Q: What does LAK give for Sc3CoAg2 (space group P4/mmm)?
A: The net magnetic moment μ is 0.1 μ_B/atom.

Task: estimate the r²SCAN result for FeNi9Zn2 (space group P4/mmm) (-3% biaxial strain in the (001) plane).
Answer: net magnetic moment μ 0.6 μ_B/atom